DFT results

A surface O atom (bonded to H and 2 Al, and to Al of the adsorbate; donating 2 H bonds to O; 0.2 Å above the adsorbate-free surface's top heavy atom) beside reacted AlMe (turned into CH4Al (with H from the slab, on O)) on surface-hydroxylated (0001) α-Al2O3 (areal density of bridging OH = 15.3 nm⁻²) (surface coverage 0.73 nm⁻²) was studied in PBEsol ΔSCF on r²SCAN+rVV10 geometries (remark: its lab check passed, but had no case like this; other products may be lower), where its BE(O 1s) relative to E_vac of the surface prior to adsorption (single-line experimental calibration) equals 536.62 eV and its EB(O 1s) − EB(substrate O 1s) equals 2.28 eV.

the CH2C(C)C(C)CO* fragmentation step giving CH2C(C)CC* + CO* on an Ru(0001) slab was studied in optB88-vdW//rev-vdW-DF2 (remark: not checked against measurements), where its reaction energy for separately adsorbed reactants and products equals -0.54 eV.

Within r²SCAN, a Ga atom (bonded to 5 O; 3.21 Å from the defect) at an O vacancy holding two H (charge +2; as one H on metal and a hydroxyl; the missing O was bonded to 1 In and 2 Ga; nearest metals In at 2.0 Å, Ga at 2.2 Å, Ga at 2.2 Å, Ga at 3.2 Å and In at 3.3 Å) in amorphous In-Ga oxide (In:Ga = 1:1) (remark: such values missed their lab check; a learned potential made the glass; the structure isn't a minimum in HSE06) is found to have a quadrupole interaction constant C_Q of the ⁷¹Ga nucleus of 15.6 MHz and an asymmetry ηQ of the quadrupole coupling tensor of 0.57.

the gas-phase reaction AlH2(OMe) → AlH3 + HCHO was studied in ωB97M(2)//PBE0-D3(BJ) (remark: not checked against measurements; the saddle lies below the separated products), where its single-step enthalpy barrier at 298 K equals 184.6 kJ mol⁻¹.